Calculated properties

[LAK on r²SCAN geometries] amorphous In-Ga-Zn-O (In:Ga:Zn = 1:4:1), Ga atom (bonded to 5 O; 2.99 Å from the defect) at an O vacancy holding one H (charge -1; as H on metal; the missing O was bonded to 3 Ga and 1 Zn; nearest metals Ga at 1.5 Å, Ga at 1.8 Å, Zn at 2.2 Å, Ga at 2.4 Å and Zn at 3.4 Å) (remark: such values missed their lab check; a learned potential made the glass; it may ionize in a larger cell; metals trap two of the electrons, and in HSE06 such forms are almost never as stable as charge +1): C_Q(⁷¹Ga) = 14.0 MHz
[CCSD(T)//ωB97X-D3(BJ)] Cr(CO)3⁻ formation from gaseous Cr(CO)4 by electron-induced dipolar dissociation with loss of CO⁺ (remark: not checked against measurements; some of this molecule's thresholds have a large triples correction; a ground state's spin is unsure): 0 K thermochemical threshold energy = 14.63 eV
[HSE06 hybrid DFT] Si, O-Te pair (O_i–Te_Si), charge +1, spin 1/2, about Cs symmetry, nucleus: Si with 3 Si at 2.32 to 2.35 Å and 1 Te at 2.68 Å, with the most spin, mean of 2 alike (remark: probably depends on the cell's size; the isotropic part lacks core polarization): eigenvalue of A(²⁹Si) closest to zero = -14.6 MHz, middle principal silicon-29 HFC value by magnitude = -14.7 MHz, ²⁹Si principal hyperfine coupling constant of largest magnitude = -54.8 MHz
[r2SCAN meta-GGA] reconstructed bare monoclinic HfO2(001) with 0.9 nm⁻² of O sites then each taken by 2 Br, recoil ejection of HfBr from the surface, kick along the outward normal to the entire HfBr group with the ligands it shares with neighbours, 5 Hf–O and 2 Br–Hf surface bonds, Hf 1.92 Å beneath the top atom, cell area 1.06 nm², 0 K: ⟨d(Hf-O)⟩ to the surface before the kick = 2.08 Å, ⟨d(Br-Hf)⟩ to the surface before the kick = 3.17 Å, Hf-Br bond length within the group before the kick = 2.81 Å, total Bader charge of the group before recoil = 1.89 e, net Bader charge of the kicked hafnium atom prior to recoil = 2.54 e, average Bader charge on the bonded Hf neighbours prior to recoil = 2.51 e
[ωB97M-V//r²SCAN+rVV10] fluorinated rutile SnO2 (110) facet with 9.3 × 10¹⁴ F atoms/cm², reaction Sn* + 4 F* + 2 NMe3(g) → Sn vacancy + SnF4(NMe3)2(g) at a top Sn atom (originally bonded to 5 O and 1 F), 1.29 nm² supercell (remark: not checked against measurements; sensitive to the slab's thickness): overall reaction energy per atom removed = 3.05 eV
[RPBE on r²SCAN geometries] orthorhombic TiSi (Pnma), substitutional Fe on the Si site (Fe_Si): Fe magnetic moment = 1.41 Bohr magnetons
[r²SCAN on HSE06 geometries] diamond (C), Be-Al pair (Be_C–Al_C), charge +1, spin 1, about C3v symmetry, nucleus: C with 4 C at 1.52 to 1.55 Å, 1.52 Å from the atom with the most spin, mean of 6 alike: net unpaired spin inside the atomic Voronoi polyhedron = 0.019 electrons
[r²SCAN+rVV10 on rev-vdW-DF2 geometries] clean hexagonal La2O3(0001), ordered monolayer of the alcohol C8H18O (R-OH → RO* + H*, R = octyl, H* on a surface anion) (remark: this kind of calculation missed its lab check; at one density or more, includes a rearrangement of the surface): grafting density σ with minimum energy per molecule (σ = 2.99, 3.74 or 4.99) = 3.74 molecules/nm²
[rev-vdW-DF2] a bilayer of PtSSe (S-Pt-Se from the bottom) on PtS2 in AbC BaC stacking, sites lettered from the bottom, anions in capitals, strained to a common lattice (remark: not checked against measurements): calculated VBM–CBM gap = 0.81 eV
[LAK on r²SCAN geometries] amorphous In-Ga-Zn-O (In:Ga:Zn = 3:1:1), In atom (bonded to 5 O; 3.76 Å from the defect) at an O vacancy holding one H (charge +1; as H on metal; the missing O was bonded to 2 In, 1 Ga and 1 Zn; nearest metals Ga at 1.7 Å, In at 2.2 Å, In at 2.3 Å, Zn at 2.7 Å and Ga at 3.2 Å) (remark: such values missed their lab check, which had only other elements; a learned potential made the glass; includes a lasting rearrangement of the glass): nuclear quadrupole interaction constant C_Q(¹¹⁵In) = 303 MHz
[PBEsol (partly with r²SCAN force constants) + T-matrix] BN (F-43m), Zr on B's site, charge +1 (remark: not checked against measurements; the defect's scattering is probably a little low; a charged defect's resonance can depend on the cell's size; from a small supercell, whose images affect the defect strongly): frequency of the lowest phonon-scattering resonance, sharp or broad, determined from scattering phase shifts = 4.4 THz
[LDA on PBEsol geometries] cubic Cu (Fm-3m), randomly distributed Br_Cu substitutional defects, 5.8 defects per 100 lattice sites: DOS at EF = 0.29 states/(eV atom)